HSE run on polar orthorhombic (Pca21) ZrO2 with La on 3.12% of the cation sites and V on 3.12% of the cation sites, stress-free, one quasi-random Zr30LaVO64 cell, single domain, axis 1 the long one and 3 along the polarization as counted from fluorite (remark: not checked against measurements) finished: elastic stiffness C11 = 271 GPa, elastic stiffness C22 = 378 GPa, elastic stiffness C33 = 373 GPa, elastic stiffness C23 = 128 GPa, elastic stiffness C13 = 80 GPa, elastic stiffness C12 = 108 GPa
optB86b-vdW on r2SCAN geometries run on Ni2Al3 (P-3m1, no. 164), Re in solid solution, rich limits set by the pure elements or spontaneous vacancies, ignoring other compounds (remark: the same calculation in r2SCAN missed its lab check; this route is in doubt) finished: activation energy for Al-vacancy-mediated diffusion at equilibrium under Ni-rich conditions, referenced to the most stable site = 2.94 eV, equilibrium activation energy for diffusion by the Al vacancy mechanism, relative to its most stable site (Al-rich limit) = 5.79 eV
PBEsol on rescaled r2SCAN geometries run on Ir (Fm-3m, no. 225), chlorine-oxygen complex with each atom occupying its own iridium vacancy in an off-centre position, 108-site supercell (remark: not checked against measurements; may include binding to the vacancies beside the guests; the two sharing one site, which wasn't tried, may be lower; the interaction reaches far, so further shells and periodic images may matter; only an order of magnitude, with no vibrational entropy) finished: log₁₀ K_pair at 100 °C (dilute-limit equilibrium ratio of pair concentration to the product of isolated-solute concentrations, all per host atom) = 23.1, log₁₀ K_pair at 400 °C (dilute-limit equilibrium ratio of pair concentration to the product of isolated-solute concentrations, all per host atom) = 12.6
r²SCAN run on VSi2 (P6222, no. 180), C40 structure, in shear on (0001) along [01-10], other stresses relaxed finished: true shear stress τ at γ = 1.4% = 2.05 GPa, true shear stress τ at γ = 3.5% = 5.10 GPa, true shear stress τ at γ = 7% = 10.1 GPa, true shear stress τ at γ = 10.5% = 14.9 GPa, true shear stress τ at γ = 14% = 19.3 GPa, true shear stress τ at γ = 17.5% = 22.7 GPa
r2SCAN ΔSCF on r2SCAN+rVV10 geometries run on uncovered (111) face of aluminum, Cl atom (bonded to Al of the surface) of the adsorbed product of the step SiCl4 → SiCl3* + Cl*, coverage 0.91 per nm² (remark: not checked against measurements; the product may have lower forms) finished: Cl 2p3/2 binding energy shift relative to Cl bonded to Si in gas-phase SiCl4 (work function of the adsorbate-free surface added) = -4.64 eV, Cl 2p3/2 BE shift, initial-state part (adsorbate-free surface WF added, reference: Cl bonded to Si in gas-phase SiCl4) = -2.00 eV, Cl 2p3/2 BE shift due to final-state effects, referenced to Cl bound to Si in SiCl4 vapor (WF of the adsorbate-free surface added to the BE) = -2.64 eV
PBEsol with spin-orbit coupling run on an α-In2Se3-type monolayer of AlGaSSe2 (Se-Al-S-Ga-Se from the bottom), relaxed from a polar start, fourfold metal below and sixfold above (remark: not checked against measurements; another form is lower than the polar one) finished: vacuum-aligned VBM at Γ (upper-side vacuum) = -6.074 eV, conduction band minimum at M relative to the top vacuum level = -4.917 eV
HSE06 on r2SCAN geometries run on amorphous In-Ga oxide (In:Ga = 1:1), O atom (bonded to 3 In; 2.89 Å from the defect) at an O vacancy holding one H (charge +1; as H on metal; the missing O was bonded to 1 In and 2 Ga; nearest metals Ga at 1.9 Å, Ga at 1.9 Å, In at 2.4 Å, In at 3.4 Å and Ga at 3.5 Å) (remark: such values missed their lab check; a learned potential made the glass) finished: ¹⁷O quadrupolar coupling constant C_Q = 6.23 MHz
transition-state theory on r2SCAN+rVV10 run on porous organosilicate glass (SiCOH) with two methyl groups to three Si (modelled as Si27C18O45H54), reaction Si-O + CH3OH → Si-OCH3 + H-O of one molecule with one Si-O bond, at one 1.62 Å bond picked as typical, with the attacked Si bonded to 3 O and 1 C, and the leaving O to 2 Si at an angle of 150° to the bond (remark: not checked against measurements; the glass is a bond-switching model; may be several orders of magnitude too high; no tunnelling or back reaction) finished: log10 of the first-order rate constant in s⁻¹ at 25 °C for a molecule adjacent to the bond = -14.8, common logarithm of the rate per bond in s⁻¹ at sorption equilibrium with 1 bar of gas at 25 °C = -16.0
rev-vdW-DF2 run on bare Ru(0001), band of the wag of H bonded to Ru and Si (the higher in wavenumber of 2 such; one mode per cell) at the reacting site before the step SiH3* → SiH2* + H* (earlier: SiH4 dissociates at its bond to H), 1.0 nm² cell (remark: not checked against measurements; other bonds also changed, which the equation doesn't show) finished: surface-normal component of the infrared intensity per cell = 0.0 km/mol
PBE0-D3(BJ)//ωB97X-D3(BJ) run on electron-impact ion-pair formation from the gas-phase Co(CO)2(NO)–tetrahydrofuran adduct, giving Co(CO)2(NO)⁻ and the THF radical cation with the electron scattered, thf: tetrahydrofuran (remark: not checked against measurements) finished: 0 K thermochemical threshold energy = 8.02 eV
HISS run on HfZrO4 (Pc, no. 7), gold incorporated on the hafnium sublattice, net spin 0 μB at charge +1 and 1 μB at charge 0 (remark: the host also self-traps holes; such barriers missed their lab check, and real ones can be far lower) finished: hole capture barrier Eb (classical, CCD, initial charge state q = 0) = 0.00 eV, hole capture barrier from Marcus theory (initial charge state 0) = 0.00 eV
GGA-PBEsol run on single zirconium adatom at a close-packed step of Pt(100) (remark: the same calculation in r2SCAN+rVV10 missed its lab check on metal adatoms; the adatom is metastable, as it's lower once it enters or rearranges the surface) finished: step-foot adsorption energy, E_ads = E(slab+atom) − E(slab) − E(atom) = -10.100 eV
PBEsol ΔSCF on r2SCAN+rVV10 geometries run on a-SiO2 (4.1 F/nm²), C atom (bonded to 3 H and N; C-N 1.45 Å; one of 3 alike) of intact adsorbed Hf(NEtMe)4, coverage 0.69 per nm² (remark: its lab check passed, but had no case like this; one small patch, and a learned potential made the glass; the surface is metastable, as it has a lower form) finished: C 1s BE (vs. E_vac of the adsorbate-free surface, one-point calibration to experiment) = 291.27 eV
RPBE//r2SCAN+rVV10 run on adsorbate-free amorphous Al2O3, etch step CH3F(g) → CH3 (on 1 O) + F (on 1 Al), with the surface's O-Al and O-Al formed, and O-Al parted (CH3F breaking its C-F bond), 1.11 nm² cell (remark: not checked against measurements; one patch of a glass that a learned potential made) finished: barrier height ΔE‡ above the adsorbed pre-reaction complex = 1.08 eV, transition state energy ETS referenced to the free reactants = 0.69 eV, reverse barrier = 2.10 eV
PBEsol ΔSCF on r2SCAN+rVV10 geometries run on β-Si3N4(0001) with 6.0 F and 6.0 NH per nm², surface F atom (bonded to Si, and to Zr of the adsorbate; level with the adsorbate-free surface's top heavy atom) beside intact adsorbed ZrCl4, coverage 0.67 per nm² (remark: its lab check passed, but had no case like this) finished: F 1s BE (vs. E_vac of the adsorbate-free surface, one-point calibration to experiment) = 692.31 eV
harmonic transition-state theory on optB88-vdW//rev-vdW-DF2 run on reaction Rh(EtCp)(cod)* → Rh(cyclo[CH2CH2CHCHCH2CHCHCH])(EtCp)* + H* on Rh(211) precovered with 1.1 (EtCp) per nm², 1.78 nm² cell, cod: 1,5-cyclooctadiene (remark: the same calculation in rev-vdW-DF2 missed its lab check on clean surfaces' barriers; an adsorbate's ring lies on the surface, and has nearly left its metal; may be too fast, as any rise to the separated fragments isn't counted) finished: log10 of the forward rate constant in s⁻¹ at 200 °C = 3.3, log10 of the forward rate constant in s⁻¹ at 300 °C = 4.9, log10 of the forward rate constant in s⁻¹ at 400 °C = 6.1
GGA-PBEsol run on H-covered In0.5Ga0.5P(001)-2×2, band of the Zn-C stretch of CH3 bonded to Zn (one mode per cell) at the reacting site after the step Zn(CH3)2(g) + H* → ZnCH3* + CH4(g) (at a surface P atom; with one H on each dimer), 1.3 nm² cell (remark: not checked against measurements; the product may have lower forms) finished: surface-normal component of the infrared intensity per cell = 14 km/mol
r2SCAN+rVV10 run on GaP(001)-2×4 mixed-dimer surface, clean, reaction H2O(g) → OH* + H* (dissociative adsorption; OH goes to the Ga atom and H to the P atom) at the two atoms of one dimer (bare Ga and bare P), 2.36 nm² cell finished: TS bond length of the new O-Ga bond = 1.95 Å, TS bond length of the new H-P bond = 1.60 Å, saddle-point distance R(O···H) of the bond broken in the reaction = 1.43 Å, lower bound on the imaginary frequency of the transition state = 1017 1/cm
HSE run on wurtzite GaN (P63mc, no. 186), interstitial tungsten, charge +1, spin 1/2, about Cs symmetry, nucleus: Ga with 4 N at 1.93 to 1.96 Å, 4.01 Å from the atom with the most spin, mean of 2 alike (remark: the isotropic part lacks core polarization) finished: A_iso(⁶⁹Ga) = -8.62 MHz, Ga-69 dipolar hyperfine constant A_dip (A∥ = A_iso + 2A_dip) = 0.82 MHz
r²SCAN run on zinc-blende BN, carbon-carbon pair (C_N–C_B), in its lowest form at each charge (remark: not checked against measurements) finished: min eig(Pij), elastic dipole tensor, q = +1, EF − E_VBM = 0 (positive for expansion) = -2.1 eV, middle eigenvalue of the elastic dipole tensor, charge state +1, EF at the valence band maximum (positive for lattice expansion) = 3.1 eV, largest principal value of the elastic dipole tensor in charge state +1 with the Fermi level at the VBM (positive for lattice expansion) = 3.2 eV
r2SCAN+rVV10 run on MgAl2O4 glass, reaction Al-O + HF → Al-F + H-O of one molecule with one Al-O bond, at one 1.84 Å bond picked for a low transition state, with the attacked Al bonded to 5 O, and the leaving O to 2 Al and 1 Mg at angles of 94° and 141° to the bond, at the transition state (remark: a learned potential made the glass; the attacked bond doesn't fully break) finished: imaginary-mode wavenumber with the rest of the host held rigid = 242 1/cm, distance between the attacked Al and the leaving O = 1.86 Å, Al–F_mol distance at the attacked Al = 2.75 Å, internuclear distance r from the transferred H to the F of the attacking molecule = 0.96 Å, O···H distance (leaving atom to transferred atom) = 1.95 Å
ωB97M-V//r2SCAN+rVV10 run on (100) facet of HfF4, ligand transfer F* + AlCl2(CH3) → Cl* + AlFCl(CH3), which hands Cl to a top Hf atom (originally bonded to 6 F), 1.52 nm² cell (remark: r2SCAN+rVV10 missed its lab check on barriers) finished: Ea from the initial state of the path = 0.08 eV, apparent activation barrier relative to the separated reactants = -1.46 eV, activation energy of the reverse reaction, measured from the adsorbed products = 0.58 eV, effective barrier including desorption, defined as the largest rise from any state to a later state = 2.03 eV
PBEsol on r2SCAN geometries run on ZrB2 (P6/mmm), Sb migration by the vacancy mechanism, on Zr's site, paired with a vacancy of Zr (remark: not checked against measurements; an upper bound; activation energies built on it missed their lab check) finished: barrier to migration parallel to the (001) plane = 5.08 eV, upper bound on the 3D migration barrier = 8.73 eV, maximum saddle-point energy of the dopant-moving jumps, with the lowest dopant–vacancy pair as zero = 0.88 eV
r2SCAN+rVV10//rev-vdW-DF2 run on adsorbed CH3CHCHC → adsorbed CH3CCHC + adsorbed H on θ-CuAl2(101) with Al/Cu termination (remark: not checked against measurements) finished: ΔrE for separately adsorbed species = -0.03 eV
G0W0@ωB97X-D3(BJ)//ωB97X-D3(BJ) run on gaseous YCl2(NHMe), name: dichloro(methylamido)yttrium (remark: not checked against measurements) finished: BE of occupied level 1 (levels counted from the highest, degeneracies grouped) = 9.3 eV, BE of occupied level 2 (levels counted from the highest, degeneracies grouped) = 11.2 eV, BE of occupied level 3 (levels counted from the highest, degeneracies grouped) = 11.4 eV, BE of occupied level 4 (levels counted from the highest, degeneracies grouped) = 11.6 eV, BE of occupied level 5 (levels counted from the highest, degeneracies grouped) = 11.8 eV, BE of occupied level 6 (levels counted from the highest, degeneracies grouped) = 12.1 eV
ωB97M-V/SMD//B3LYP-D4 with no outer waters run on aqueous [Sb(C10H13N2O8)], roughly square pyramidal, singlet, ligand bound by 2 amine N and 3 carboxyl O, protonated at carboxyl O; ligand, in any protonation state: ethylenediaminetetraacetate finished: HOMO energy = -9.523 eV, lowest virtual orbital energy εL (possibly a diffuse state) = 0.713 eV, continuum solvation energy = -207.3 kJ mol⁻¹, electric dipole moment = 15.80 D
binary-encounter-Bethe (BEB) theory on G0W0 levels//ωB97X-D3(BJ) run on gaseous WH2F, name: fluorodihydridotungsten (remark: not checked against measurements) finished: Maxwell-averaged electron ionisation rate coefficient ⟨σv⟩ at Te = 2 eV = 3.5e-16 m³/s, Maxwell-averaged electron ionisation rate coefficient ⟨σv⟩ at Te = 3 eV = 2.4e-15 m³/s, Maxwell-averaged electron ionisation rate coefficient ⟨σv⟩ at Te = 5 eV = 1.4e-14 m³/s, Maxwell-averaged electron ionisation rate coefficient ⟨σv⟩ at Te = 10 eV = 6.2e-14 m³/s
rev-vdW-DF2 run on HBr(ads) → Br(ads) + H(ads) on the Mo/Si-terminated (110) surface of the tetragonal phase of MoSi2 (remark: the saddle is mainly another motion than the bond's breaking) finished: dTS(Br-H), breaking bond = 1.49 Å, rigid-slab imaginary frequency at the first-order saddle point, given as a positive number = 389 1/cm, net adsorbate charge at the transition state from Bader analysis = -0.04 e, change in forward activation energy on including zero-point energy = -0.04 eV
HSE06 ΔSCF on r2SCAN+rVV10 geometries run on bare Cu2O(111), C atom (in C3H9Si; bonded to 3 H and Si; one of 3 alike) of reacted SiHMe3 (split into C3H9Si (on O) and OH (with O from the slab, with no bond to the surface)), coverage 0.81 per nm² (remark: its lab check passed, but had no case like this; another termination may be more stable; the surface is metastable, as it has a lower form; includes a rearrangement of the slab; other products may be lower) finished: C 1s BE (vs. E_vac of the adsorbate-free surface, one-point calibration to experiment) = 289.54 eV
DD-r2SCAN run on cassiterite (SnO2), manganese incorporated on the tin sublattice, net spin 3 μB at charge 0 and 4 μB at charge -1 (remark: such values missed their lab check) finished: PL band width W(0 K) for hole capture by the -1 state = 0.55 eV
r²SCAN run on Mg_W substitutional defect in amorphous WSi2, mean over sites (remark: not checked against measurements; a learned potential made the glass; other atoms move most in some hops; sites were chosen for an easy hop of the host's atom) finished: barrier to jump into a neighbouring W vacancy = 0.83 eV
PBEsol on r2SCAN geometries run on Ta2AlC (P63/mmc), Fe migration by the vacancy mechanism, on Al's site, paired with a vacancy of Al (remark: not checked against measurements) finished: solute–vacancy binding energy (positive = attractive) = -0.10 eV